Computed values

clean iridium (111) surface, ordered monolayer of the phosphonic acid C6H2F5O3P (R-PO(OH)2 → RPO3H* + ½ H2, R = pentafluorophenyl), coverage 3.14 molecules nm⁻², 2 per surface cell by rev-vdW-DF2 (remark: not checked against measurements; a thicker slab probably binds a little more strongly) -> reaction energy per molecule (from the uncoated surface and the gas, negative if favourable) -1.60 eV, reaction energy per area (from the uncoated surface and the gas, negative if favourable) -5.0 eV/nm²
In-Gd codoped zincblende AlN with 4.17% and 4.17% of the cations replaced, respectively, stress-free, Al44In2Gd2N48 SQS supercell, one configuration by r2SCAN+rVV10 (remark: the same calculation in HSE06 missed its lab check; 4f levels left out) -> theoretical band gap (counting any defect levels) 3.6 eV
bilayer of GaSe-type Ga2SSe (S-Ga-Ga-Se from the bottom) on PtSe2 with its upper layer shifted 7/12 of the cell's long diagonal from AbC CaaC stacking, stacking letters from the bottom up, uppercase anions and lowercase cations, common strained lattice, AbC AbbA at a shift of 1/3 by r2SCAN+rVV10 (remark: not checked against measurements) -> energy relative to AbC AbbA stacking 8.62 meV per unit cell, interlayer spacing between the facing atomic planes 3.246 Å, electrostatic potential step (vacuum above minus below) 289.8 mV
adsorbate-free Si(001)-(2x1), band of the antisymmetric Si-C stretch of C bonded to four Si (mixed with the rock of SiH3 bonded to Si; rock of SiH2 bonded to C and Si; the lower in wavenumber of 2 such; one mode per cell) at the reacting site after the step Si2H6(g) → Si2H5* + H* (at the two atoms of one dimer (bare Si and bare C)), cell area 2.4 nm² by r2SCAN+rVV10 (remark: not checked against measurements; the product may have lower forms; less sure, as it couples to atoms that were held) -> infrared intensity (per cell, field normal to the surface) 0.0 km/mol
amorphous 1:4:1 indium-gallium-zinc oxide, O atom (bonded to 1 Ga and 2 Zn; 2.79 Å from the defect) at an O vacancy holding one H (charge +1; as H on metal; the missing O was bonded to 1 In, 1 Ga and 1 Zn; nearest metals Ga at 2.1 Å, Zn at 2.1 Å, In at 2.7 Å, Ga at 2.7 Å and Zn at 3.1 Å) by r²SCAN (remark: not checked against measurements; a learned potential made the glass; without the cell's charged background, about 0.2 eV higher per unit of positive charge; with the core hole its sign may differ) -> initial-state O 1s binding-energy shift (relative to its element's mean in the defect-free film) -0.05 eV, initial-state O 1s binding-energy shift (relative to the same atom without the defect) 0.03 eV
bare, distorted (100) surface of cubic TaN, Cl atom (bonded to Ta of the surface; one of 2 alike) of reacted SOCl2 (split into OS (on Ta) and 2 × Cl (on Ta)), coverage 0.65 × 10¹⁴ cm⁻² by r2SCAN ΔSCF on r2SCAN+rVV10 geometries (remark: its lab check passed, but had no case like this; the thin slab distorts; the surface is metastable, as it has a lower form; the slab is probably too thin, so it may be 0.4 eV off; other products may be lower) -> core-level Cl 2p3/2 binding energy (from the Fermi level, calibrated to one measured line) 198.29 eV
a bilayer of GaSe-type GaInSe2 (Se-In-Ga-Se from the bottom) on GaSe-type GaInSe2 (Se-Ga-In-Se from the bottom) in AbbA BaaB stacking, sites lettered from the bottom, anions in capitals by optB86b-vdW (remark: not checked against measurements) -> valence band maximum relative to the vacuum above -5.658 eV, conduction band minimum relative to the vacuum above -4.608 eV
α-cristobalite SiO2(101) with a single-silanol surface concentration of 4.9 × 10¹⁴ cm⁻², reaction O-NbF4* + H2O → O-NbF3(OH)* + HF (co-reactant's ligand exchange; following O-H* + NbF5 → O-NbF4* + HF; the grafted Nb is bonded to one O and one OH of the surface), 1.63 nm² supercell by transition-state theory on HSE06-D3(BJ)//r2SCAN+rVV10 with a CCSD(T) cluster correction (remark: r2SCAN+rVV10 missed its lab check on barriers; the products lie above the transition state) -> log10 of the rate constant of crossing the barrier in s⁻¹ (from the adsorbed state, 400 °C) 5.8
one P atom on free-standing monolayer h-BN with a six-atom hole (one ring) by RPBE-D3(0) on r2SCAN+rVV10 geometries (remark: barely checked against measurements) -> binding energy (at its deepest site, against the free atom, positive if bound) 5.36 eV, energy relative to an adatom on the pristine sheet (at its deepest site) -5.22 eV
zinc-blende gallium arsenide (No. 216), O_{As}–Ga_{As} center, charge 0, spin 1/2, about C1 symmetry, nucleus: Ga with 4 Ga at 2.37 to 2.50 Å, part of the defect and with the most spin by HSE06 -> net spin on the atom (in its Voronoi cell) 0.245 electrons, net s spin on the atom (in its PAW sphere) 0.001 electrons, net p spin on the atom (in its PAW sphere) 0.203 electrons, net d spin on the atom (in its PAW sphere) 0.014 electrons
ZrSiO4 (I41/amd), N on O's site next to P on Si's site, charge -1, spin 1/2, about C1 symmetry, nucleus: O with 1 P at 1.55 Å and 2 Zr at 2.25 to 2.27 Å, 2.27 Å from the atom with the most spin by PBEsol on HSE06 geometries (remark: this charge is never the stable one) -> isotropic ¹⁷O hyperfine coupling a 4.95 MHz, axial ¹⁷O hyperfine coupling b (A∥ = a + 2b) -0.37 MHz, quadrupole coupling eQVzz/h of ¹⁷O -4.79 MHz, net spin on the atom (in its Voronoi cell) 0.024 electrons
CH3 on Ru(10-15) precovered with 1.8 ethylbenzene molecules per nm², 1.69 nm² cell, PhEt: ethylbenzene by r2SCAN+rVV10//rev-vdW-DF2 (remark: the same calculation in rev-vdW-DF2 missed its lab check on clean surfaces) -> adsorption energy (negative if bound) -2.43 eV
Ni(iPr-amd)2 adsorbed on Al-terminated NiAl(100), iPr-amd: N,N'-diisopropylacetamidinate by rev-vdW-DF2 (remark: this method missed its lab check on binding energies; an adsorbed state has a lower form, perhaps behind a barrier; some starts fell apart, so it may be short-lived) -> harmonic free energy of adsorption at 10 Pa (200 °C) 0.40 eV, harmonic free energy of adsorption at 10 Pa (300 °C) 0.72 eV, harmonic free energy of adsorption at 10 Pa (400 °C) 1.03 eV
aqueous oxidation of the Si-As bond of SiH2(OH)-AsH2 (a cluster model of arsenic-doped silicon) by H2O2 with HF, 3 further explicit waters, etchant at 1 mol/L, its parts already together, a second alternative to the lowest path found, multistep oxidation by ωB97M-V/C-PCM//B3LYP-D4 (remark: this method missed its lab check; probably too high, as this functional overestimates saddles with a long O-O bond) -> Gibbs energy barrier at 25 °C (largest rise from the reactants or any minimum reached first) 120.1 kJ/mol
Ga-Zn-O in the amorphous phase (Ga:Zn at. ratio 1:1), Zn atom (bonded to 4 O; 3.33 Å from the defect) at an O vacancy (charge 0; the missing O was bonded to 1 Ga and 2 Zn; nearest metals Ga at 1.5 Å, Zn at 1.8 Å, Zn at 2.1 Å, Ga at 2.8 Å and Ga at 3.3 Å) by LAK on r2SCAN geometries (remark: such values missed their lab check; a learned potential made the glass) -> quadrupole coupling C_Q of ⁶⁷Zn 21.5 MHz
cubic cadmium selenide (No. 216), under uniaxial tension along [100], all other stress components relaxed by r²SCAN (remark: past the first instability in r2SCAN) -> strain energy (at 27.5% tensile strain) 230.2 meV/atom, strain energy (at 30% tensile strain) 277.3 meV/atom, strain energy (at 32.5% tensile strain) 328.4 meV/atom, strain energy (at 35% tensile strain) 383.3 meV/atom, strain energy (at 37.5% tensile strain) 441.4 meV/atom, strain energy (at 40% tensile strain) 502.2 meV/atom